* rhombohedral GeSb2Se4 (R-3m, No. 166), uniaxial [0001] strain of -0.75%: r2SCAN+rVV10 (remark: without LO-TO splitting) highest phonon wavenumber at q = 0 (without LO–TO splitting) 210 cm⁻¹
* Cs3Au3P2 (R-3m): r²SCAN ρ_calc 6.686 g/cm3, ⟨dNN⟩ 2.871 Å, unit-cell edge length a 6.649 Å, unit-cell parameter c 20.46 Å, mean bond length between the Au site and its 2 nearest neighbours 2.389 Å
* cubic MgCu2In (Fm-3m, No. 225): mBEEF electronic density of states near the Fermi level (within about 0.2 eV) 0.203 states/eV per atom, ⟨vF⟩ 13.17 10⁵ m/s
* Ta2Co (I4/mcm), +2% biaxial strain in the (110) plane, other dimensions held: r²SCAN (remark: without LO-TO splitting) highest phonon wavenumber at q = 0 (without LO–TO splitting) 298 cm⁻¹